DFT results

| Compound | Case | Theory | Remark | Vertical emission energy for radiative hole capture at charge state 0 [eV] |
|---|---|---|---|---|
| m-hafnium oxide | B at an interstitial site (B_i), μ_tot(q = +1) = 0 μB, μ_tot(q = 0) = 1 μB | HISS | one charge is never the lowest (negative U); the host also self-traps holes; such values missed their lab check | 4.10 |